{"formula": "NaH6Al3Se2O14", "sg": "R-3m, No. 166", "case": "neutral oxygen vacancy (2-fold site), 26-atom cell, chemical potentials of the pure elements", "xc": "DFT-PBE", "remark": "doubtful: it includes the strain energy of another functional's geometry", "ΔEf [eV]": 0.87}
{"formula": "ordered ZnS0.5Se0.5", "sg": "P3m1, No. 156", "case": "neutral sulfur vacancy (site 3 of 3), 36-atom cell, chemical potentials of the pure elements", "xc": "DFT (LDA)", "remark": "doubtful: it includes the strain energy of another functional's geometry", "ΔEf [eV]": 4.54}
{"formula": "WMo3Se8", "sg": "Pmm2", "case": "neutral Se-on-Mo antisite (site 1 of 3), 24-atom cell, from the pure elements", "xc": "PET-OMat-S (machine-learned potential)", "remark": "doubtful: it includes the strain energy of another functional's geometry", "ΔEf [eV]": 4.70}
{"formula": "LaCuGa3", "sg": "I4mm, No. 107", "case": "neutral gallium vacancy (5-fold site), 25-atom cell, chemical potentials of the pure elements", "xc": "PET-OMAD-S (machine-learned potential)", "ΔEf [eV]": 1.20}
{"formula": "MoTaS4", "sg": "P-6m2", "case": "neutral Mo vacancy, 24-atom cell, from the pure elements", "xc": "DFT (LDA)", "remark": "doubtful: it includes the strain energy of another functional's geometry", "ΔEf [eV]": 7.00}
{"formula": "InGaAl4Sb6", "sg": "P3m1, No. 156", "case": "neutral indium on the antimony site (site 1 of 6), 36-atom cell, chemical potentials of the pure elements", "xc": "PET-OMat-S (machine-learned potential)", "ΔEf [eV]": 1.92}
{"formula": "LiAuS", "sg": "Fddd, No. 70", "case": "neutral gold vacancy, 24-atom cell, chemical potentials of the pure elements", "xc": "DFT-PBE", "ΔEf [eV]": 1.16}
{"formula": "RuIn2", "sg": "Fddd", "case": "neutral Ru vacancy, 24-atom cell, In-rich", "xc": "DFT (r2SCAN)", "remark": "doubtful: it includes the strain energy of another functional's geometry", "ΔEf [eV]": 0.93}